DFT results

- Sc(SO4)Br in C2/c: G₀W₀@r²SCAN, before the exciton calculated band gap by G0W0, before the exciton 6.72 eV
- F6MgSn in R-3: G₀W₀@r²SCAN, before the exciton calculated band gap by G0W0, before the exciton 10.55 eV
- AsK2O6V in P1: G₀W₀@r²SCAN, before the exciton calculated band gap by G0W0, before the exciton 5.66 eV
- Sc3SBr7 in P3m1: G₀W₀@r²SCAN, before the exciton calculated band gap by G0W0, before the exciton 4.76 eV